At the RPBE on r2SCAN geometries level, Bi substituted at the Nb position in non-crystalline NbN (mean across local environments, one per site) (remark: not checked against measurements; a learned potential made the glass; sites were chosen for an easy hop of the host's atom) shows an Em (hop into adjacent Nb vacancy) of 0.70 eV.